## Pt$_{2}$PdAl (P4/mbm, tetragonal)
HSE06 hybrid DFT results
E$_{f}$: -0.82 eV per atom

## Ag2CuAl (P2/m)
PET-OMat-S (machine-learned potential) results
E$_{f}$: -0.03 eV per atom

## CdZrZn$_{2}$ (P4/mmm, tetragonal)
PET-MAD-S 1.6 (machine-learned potential) results
remark: doubtful: it relaxed to a cell whose proportions differ from the given one's by over 8%
E$_{f}$: -0.17 eV per atom

## NbMo$_{4}$Pt$_{2}$Cu (P$\bar{4}$m2, tetragonal)
r2SCAN meta-GGA results
E$_{f}$: -0.13 eV per atom

## RuPt2AgAl2 (P-4m2)
PET-MAD-S 1.6 (machine-learned potential) results
E$_{f}$: -0.22 eV per atom

## GePb$_{5}$C$_{2}$ (Pmm2, orthorhombic)
r2SCAN meta-GGA results
E$_{f}$: 0.86 eV per atom

## Li$_{2}$Ca$_{2}$BrCl$_{5}$ (P1, triclinic)
HSE06 hybrid DFT results
E$_{f}$: -2.26 eV per atom

## Ti$_{2}$V$_{3}$CN$_{4}$ (P$\bar{6}$m2, hexagonal)
PET-OMat-S (machine-learned potential) results
E$_{f}$: -1.03 eV per atom

## Ir$_{4}$RhAl$_{5}$ (P4/m, tetragonal)
SG4 results
E$_{f}$: -0.96 eV per atom

## Sc$_{2}$SSe$_{2}$ (C2/m, monoclinic)
DFT (PBEsol) results
E$_{f}$: -1.81 eV per atom

## Ca4N2ClI (R-3m)
PBEsol+D3(BJ) results
E$_{f}$: -1.69 eV per atom

## Rh2CuGe (Fm-3m)
DFT-LDA results
E$_{f}$: -0.40 eV per atom

## Ta$_{5}$NbN$_{6}$ (I4/mmm, tetragonal)
HSE06 hybrid DFT results
E$_{f}$: -0.71 eV per atom

## BaSc$_{2}$Te$_{4}$ (Cccm, orthorhombic)
PET-OMAD-S (machine-learned potential) results
E$_{f}$: -1.21 eV per atom

## InAl$_{2}$GaP$_{2}$Sb$_{2}$ (Pm, monoclinic)
DFT (PBEsol) results
E$_{f}$: -0.23 eV per atom

## LiCrBr$_{4}$ (I$\bar{4}$, tetragonal)
r2SCAN meta-GGA results
E$_{f}$: -1.18 eV per atom

## CrAu$_{5}$ (P4/mmm, tetragonal)
r2SCAN meta-GGA results
remark: not the ground state
E$_{f}$: 0.00 eV per atom

## MgZr$_{3}$O (Pm$\bar{3}$m, cubic)
r2SCAN meta-GGA results
E$_{f}$: -1.11 eV per atom

## Y3Au2Ge (P4/mmm)
BLYP results
E$_{f}$: -0.85 eV per atom

## SrYGa$_{4}$ (I$\bar{4}$m2, tetragonal)
r2SCAN meta-GGA results
E$_{f}$: -0.63 eV per atom

## HfGe (Cmcm, orthorhombic)
PET-OMAD-S (machine-learned potential) results
E$_{f}$: -0.72 eV per atom

## Zr$_{5}$MoC$_{2}$N$_{4}$ (P$\bar{6}$m2, hexagonal)
DFT (PBEsol) results
E$_{f}$: -1.22 eV per atom

## HfZrPtSe$_{3}$STe$_{2}$ (Cm, monoclinic)
r2SCAN meta-GGA results
remark: doubtful: it includes the strain energy of another functional's geometry
E$_{f}$: -1.00 eV per atom

## Ca$_{4}$PbO$_{5}$ (I4/m, tetragonal)
SevenNet-l3i5 (machine-learned potential) results
E$_{f}$: -2.52 eV per atom